DFT results

Task: estimate the WC result for FeN (I4/mmm, no. 139).
Answer: density of states within about 0.4 eV of the Fermi energy 1.085 states/eV per atom and highest spin moment of any atom 2.280 μ_B

Q: What does PBEsol give for Al3Ru3Ti2 (R-3m, no. 166)?
A: The density of states within about 0.4 eV of the Fermi energy is 0.798 states/eV per atom, the Voigt–Reuss–Hill shear modulus is 71.76 GPa, the Hill-averaged Young's modulus is 188.7 GPa, the C11 is 282.2 GPa, the C12 is 123.9 GPa and the C13 is 101.0 GPa.